SbICl4 (P1) was studied in HSE06 hybrid DFT, where its theoretical least direct gap equals 1.74 eV, its theoretical band gap with spin-orbit coupling equals 1.74 eV and its theoretical least direct gap with spin-orbit coupling equals 1.76 eV. Within r2SCAN+U, Cs2NpO2Br4 (C2/m) is found to have a theoretical least direct gap of 1.59 eV and a theoretical band gap with spin-orbit coupling of 1.33 eV.